Simulation summary

formula & space group & system & method & remark & result \\
\hline
TaNb2C3 & P4/nmm & (100) surface, 6.3 Å film & r2SCAN meta-GGA & - & average DOS within approximately ±0.2 eV of the Fermi level 0.408 states/eV per atom \\
orthorhombic NbTe₃ & Cmcm & - & r2SCAN meta-GGA & - & average DOS within approximately ±0.2 eV of the Fermi level 0.410 states/eV per atom \\
Ru2RhPt & P4mm & (110) surface, 5.7 Å film & BEEF-vdW & - & average DOS within approximately ±0.2 eV of the Fermi level 1.494 states/eV per atom \\
tetragonal ordered IrIn₀.₂Al₀.₈ & P4/mmm & (101) facet, 8.8 Å film & r²SCAN+SOC & - & average DOS within approximately ±0.2 eV of the Fermi level 0.427 states/eV per atom \\
orthorhombic Ag₂Te₃ & Immm & (010) facet, 8.7 Å film & HSE06 hybrid DFT & - & average DOS within approximately ±0.2 eV of the Fermi level 0.245 states/eV per atom \\
tetragonal SrNi₂Sb₂ & P4/nmm & - & r2SCAN meta-GGA & - & average DOS within approximately ±0.2 eV of the Fermi level 0.599 states/eV per atom \\
tetragonal TaWMo₂ & P4/mmm & (110) facet, 6.7 Å film & DFT (PBEsol) & doubtful & average DOS within approximately ±0.2 eV of the Fermi level 1.056 states/eV per atom \\
K2NiF4-type K2CoF4 & I4/mmm & (001) surface, 6.5 Å film & DFT (PBEsol) & - & average DOS within approximately ±0.2 eV of the Fermi level 0.704 states/eV per atom; spin polarization ratio near the Fermi energy -99.97 %; largest local spin magnetic moment μ_spin 2.611 Bohr magnetons \\
hexagonal ZrNiGe & P6₃mc & - & MGGAC & - & average DOS within approximately ±0.2 eV of the Fermi level 0.252 states/eV per atom \\
V9Ir & C2/m & - & r2SCAN meta-GGA & - & average DOS within approximately ±0.2 eV of the Fermi level 1.115 states/eV per atom \\
orthorhombic Ni₂MoGe₃ & Pmc2₁ & (110) facet, 9.8 Å film & HSE06 hybrid DFT & - & average DOS within approximately ±0.2 eV of the Fermi level 0.307 states/eV per atom \\
IrCoGe4 & P4/mmm & (101) surface, 13.3 Å film & HSE06 hybrid DFT & - & average DOS within approximately ±0.2 eV of the Fermi level 0.320 states/eV per atom \\
hexagonal La₃RuIn & P6₃/mmc & - & BLYP & - & average DOS within approximately ±0.2 eV of the Fermi level 0.661 states/eV per atom \\
tetragonal SrRuFeGe₂ & I4̄m2 & (100) facet, 8.2 Å film & DFT (PBEsol) & - & average DOS within approximately ±0.2 eV of the Fermi level 0.575 states/eV per atom; spin polarization ratio near the Fermi energy -31.40 %; largest local spin magnetic moment μ_spin 2.065 Bohr magnetons \\
tetragonal Nb₄CrN₅ & I4/m & (100) facet, 6.9 Å film & HSE06 hybrid DFT & - & average DOS within approximately ±0.2 eV of the Fermi level 0.253 states/eV per atom; spin polarization ratio near the Fermi energy -28.36 % \\
hexagonal Hf₂CrB₆ & P6/mmm & - & HSE06 hybrid DFT & - & average DOS within approximately ±0.2 eV of the Fermi level 0.129 states/eV per atom; spin polarization ratio near the Fermi energy 36.54 %; largest local spin magnetic moment μ_spin 2.705 Bohr magnetons \\
tetragonal WCo₂Pt & I4̄m2 & (100) facet, 9.1 Å film & r²SCAN+rVV10 & - & average DOS within approximately ±0.2 eV of the Fermi level 0.783 states/eV per atom; spin polarization ratio near the Fermi energy -11.71 %; largest local spin magnetic moment μ_spin 1.944 Bohr magnetons \\
tetragonal Mn₂Fe₃Pd₃Ni₂ & P4mm & (110) facet, 3.8 Å film & HSE06 hybrid DFT & not the ground state & average DOS within approximately ±0.2 eV of the Fermi level 0.279 states/eV per atom; spin polarization ratio near the Fermi energy -40.53 %; largest local spin magnetic moment μ_spin 4.518 Bohr magnetons \\
rhombohedral YCo₂Zn & R3m & (112̄0) facet, 8.0 Å film & HISS & - & average DOS within approximately ±0.2 eV of the Fermi level 0.379 states/eV per atom; spin polarization ratio near the Fermi energy -8.71 %; largest local spin magnetic moment μ_spin 1.999 Bohr magnetons \\
orthorhombic Zr₂CrN₃ & Immm & (001) facet, 9.3 Å film & DFT (PBEsol) & - & average DOS within approximately ±0.2 eV of the Fermi level 0.351 states/eV per atom; spin polarization ratio near the Fermi energy 6.09 %; largest local spin magnetic moment μ_spin 2.283 Bohr magnetons \\
Ag₃CuAl₂ & - & (110)-oriented film, about 9 Å thick (on the ordered crystal's own axes), with Ir for the outermost Ag & BEEF-vdW & doubtful & average DOS within approximately ±0.2 eV of the Fermi level 0.500 states/eV per atom \\
MgSc2B6 & P6/mmm & (10-10) surface, 4.7 Å film & mBEEF & - & average DOS within approximately ±0.2 eV of the Fermi level 0.492 states/eV per atom \\
cubic Mn₂FeGe & F4̄3m & - & HSE06 hybrid DFT & - & average DOS within approximately ±0.2 eV of the Fermi level 0.441 states/eV per atom; spin polarization ratio near the Fermi energy -28.01 %; largest local spin magnetic moment μ_spin 3.500 Bohr magnetons \\
monoclinic Ag₄In₅ & C2/m & (100) facet, 5.0 Å film & HISS & - & average DOS within approximately ±0.2 eV of the Fermi level 0.394 states/eV per atom \\
orthorhombic HfNbN₂ & Pbcm & (010) facet, 10.5 Å film & HSE06 hybrid DFT & - & average DOS within approximately ±0.2 eV of the Fermi level 0.235 states/eV per atom \\
Ti₅In₄ & - & (110)-oriented film, about 7 Å thick, with Sn for the outermost In & SCAN+rVV10 & - & average DOS within approximately ±0.2 eV of the Fermi level 1.023 states/eV per atom \\
tetragonal ordered LaSe₀.₈S₀.₂ & I4/mmm & - & HSE06 hybrid DFT & - & average DOS within approximately ±0.2 eV of the Fermi level 0.464 states/eV per atom \\
cubic Y₆Al₂C & Fm3̄m & (111) facet, 5.5 Å film & HISS & - & average DOS within approximately ±0.2 eV of the Fermi level 1.076 states/eV per atom \\
Mn2Fe3 & C2/m & (100) surface, 17.2 Å film & DFT (PBEsol) & - & average DOS within approximately ±0.2 eV of the Fermi level 1.216 states/eV per atom; spin polarization ratio near the Fermi energy 42.51 % \\
Sc4Zr5 & I4/mmm & (101) surface, 8.1 Å film & r2SCAN meta-GGA & - & average DOS within approximately ±0.2 eV of the Fermi level 1.253 states/eV per atom \\
BaAuGa2 & Cmcm & (001) surface, 10.8 Å film & r2SCAN meta-GGA & - & average DOS within approximately ±0.2 eV of the Fermi level 0.532 states/eV per atom \\
cubic RhGaSb & F4̄3m & (110) facet, 4.3 Å film & DFT (PBEsol) & - & average DOS within approximately ±0.2 eV of the Fermi level 0.692 states/eV per atom \\